Simulation summary

Crystal, Space group, System, Functional, Effective NLO coefficient at 532 nm for optimised phase-matching angles [pm/V], d_eff²/n³ for phase-matched SHG at 532 nm [pm²/V²], Powder d_eff (λ = 532 nm) [pm/V], Maximum SHG coefficient d for parallel pump and harmonic polarizations at 532 nm [pm/V]
LiTeF5, I4, wavelength: 532, "at 532 nm, r2SCAN carried to HSE06's gap by Miller's rule", 0.04, 0.00, 0.31, 0.75
LiNO3·H2O, Imm2, wavelength: 532, "at 532 nm, r2SCAN carried to HSE06's gap by Miller's rule", 1.35, 0.526, 1.54, 2.52
LiBF4, I-4, wavelength: 532, "at 532 nm, r2SCAN carried to HSE06's gap by Miller's rule", 0.00, 0.00, 0.08, 0.11